Computed values

When Zn2HgCdSe4 in Pmm2 is calculated with PET-MAD-S 1.6 (machine-learned potential), the atomic volume is 25.8 Å³/atom.
When a (110) slab of zinc-blende BP in F-43m (11.2 Å film) is calculated with WC (remark: doubtful: it includes the strain energy of another functional's geometry), the surface energy γ is 2.22 J m-2.
When a neutral O interstitial in Zn2MgTe3 in P3m1 (24-atom cell) is calculated with PBE+D4, the theoretical max. energy gap near E_F is 1.240 eV and the theoretical HOMO-LUMO gap is 1.240 eV.
We ran HSE06@PBE on ordered Si0.5Ge2.5N4 in I-4 and found that its theoretical VBM–CBM gap is 3.41 eV.